First-principles data

Formula & Space group & System & Theory & Remark & Result & measured \\
\hline
Sc$_{4}$SeTe$_{5}$ & Cm, no. 8 & freestanding sheet, 1 layer & vdW-DF & - & electron affinity 4.81 eV & - \\
PtCu$_{3}$Al$_{6}$ & P3m1, no. 156 & neutral antisite Al on the Cu sublattice (AlCu) (site 2 of 3), 30-atom cell, from the pure elements & optB88-vdW & doubtful: it includes the strain energy of another functional's geometry & E$_{form}$ 1.52 eV & - \\
Al$_{2}$InB$_{3}$Sb$_{6}$ & Cm, no. 8 & - & WC & - & density of states within about 0.4 eV of the Fermi energy 0.098 states/eV per atom & - \\
CaMn$_{5}$S$_{6}$ & C2/m, no. 12 & (1 0 0) surface, 16.6 Å film & DFT (PBE) & not the ground state & surface formation energy 0.77 J/m^2 & - \\
SnGeSeTe & R3m & - & DFT (LDA) & - & formation energy from the elements -0.28 eV/atom & - \\
Bi2Te2Se & R-3m & sheet, 1 layer & PBE+D4 & - & electron affinity 4.44 eV & - \\
ZrTiSi$_{4}$ & F222, no. 22 & neutral C at an interstitial site (C$_{\mathrm{i}}$), 36-atom cell, from the pure elements & PET-OMat-S (machine-learned potential) & - & E$_{form}$ 2.04 eV & - \\
Ag$_{3}$In$_{2}$BiO$_{6}$ & C2/m, no. 12 & - & DFT (PBE) & - & mean In–neighbor distance (6 nearest neighbors) 2.225 Å; mean Bi–neighbor distance (6 nearest neighbors) 2.376 Å & - \\
hcp Cd & - & (0001) surface, 13.2 Å film & PW91 & doubtful: it includes the strain energy of another functional's geometry & surface formation energy 0.12 J/m^2 & Cd (phase not stated): mean surface energy 0.67 J/m² (573 K) \\
CoSnO3 & R-3 & - & DFT (PBE) & - & formation energy from the elements -1.15 eV/atom & - \\
TiTaMo$_{4}$ & Amm2, no. 38 & - & DFT (r2SCAN) & - & density of states within about 0.4 eV of the Fermi energy 0.687 states/eV per atom & - \\
hafnon (HfSiO$_{4}$) & - & (1 1 0) surface, 9.3 Å film & MACE-MPA-0 (machine-learned potential) & - & surface formation energy 1.22 J/m^2 & - \\
SrCaSi4 & P2/c & - & PET-OMAD-S (machine-learned potential) & - & polycrystalline shear modulus in the Voigt-Reuss-Hill approximation 37.12 GPa; Hill Young's modulus E$_{H}$ 91.93 GPa; Γ-point frequency of the computational cell's topmost phonon branch 456.7 1/cm; energy relative to the composition-weighted average of SrSi$_{2}$ and CaSi$_{2}$ in their I41/amd forms 4.950 meV per atom; Voigt-Reuss-Hill Poisson ratio ν$_{VRH}$ 0.238; longitudinal sound velocity v$_{l}$ (polycrystalline) 5.845 km/s & - \\
Ba$_{3}$SrS$_{6}$ & Imm2, no. 44 & - & PET-OMat-S+D3(BJ) (machine-learned potential) & - & polycrystalline shear modulus in the Voigt-Reuss-Hill approximation 17.51 GPa; Hill Young's modulus E$_{H}$ 45.74 GPa; Γ-point frequency of the computational cell's topmost phonon branch 473.1 1/cm; Voigt-Reuss-Hill Poisson ratio ν$_{VRH}$ 0.306; longitudinal sound velocity v$_{l}$ (polycrystalline) 3.862 km/s; speed of sound (shear waves, polycrystal) 2.042 km/s & - \\
MnFePdSi & F$\bar{4}$3m, no. 216 & (1 1 0) surface, 8.2 Å film & DFT (r2SCAN) & - & electron work function 4.56 eV & - \\
ScInO$_{3}$ & R$\bar{3}$, no. 148 & (11$\bar{2}$0) surface, 10.7 Å film & DFT (r2SCAN) & - & surface formation energy 1.58 J/m^2 & - \\